Calculated properties

Q: What does r2SCAN0 give for LaY3O8 (space group Cm) (remark: doubtful: it includes the strain energy of another functional's geometry)?
A: The mixing energy relative to LaO<sub>2</sub> and YO<sub>2</sub> in the Amm2 structure is 5.888 meV/atom.

Task: estimate the vdW-DF-cx result for triclinic LaYO<sub>4</sub> (space group P1, #1) (remark: doubtful: it includes the strain energy of another functional's geometry).
Answer: mixing energy relative to LaO<sub>2</sub> and YO<sub>2</sub> in the Amm2 structure 16.50 meV/atom